Computed values

PBEsol on HSE06 geometries predicts that a Ga vacancy defect paired with N-site F in GaN (charge +1, spin 1, about Cs symmetry, nucleus: Ga with 4 N at 1.87 to 1.98 Å, 4.68 Å from the atom with the most spin) (remark: the ground state is unsure) has a ⁶⁹Ga quadrupolar coupling constant C$_Q$ of -21.5 MHz and a N↑ − N↓ in the atom's Voronoi cell of 0.004 electrons.